DFT results

At the PET-OMAD-S (machine-learned potential) level, a neutral Cd self-interstitial in Cd2HgTe3 [I-4m2] (30-site supercell, all Δμ = 0 relative to the elemental phases) shows a formation energy of 0.76 eV.
According to MACE-MPA-0 (machine-learned potential), a neutral Ge vacancy (next to 6 S) in ordered GeS1.75Se0.25 [R3m] (24-site supercell, all Δμ = 0 relative to the elemental phases) has a formation energy of 4.22 eV.
At the MACE-MPA-0 (machine-learned potential) level, a neutral N vacancy (next to 2 Al and 2 Sc) in ScAl3N4 [Pmm2] (32-atom cell, from the pure elements) shows a formation energy of 4.09 eV.
According to PET-OMat-S (machine-learned potential), a neutral Al vacancy in ordered Ga0.5Al0.5P [Pmn2_1] (32-site supercell, all Δμ = 0 relative to the elemental phases) has a formation energy of 5.00 eV.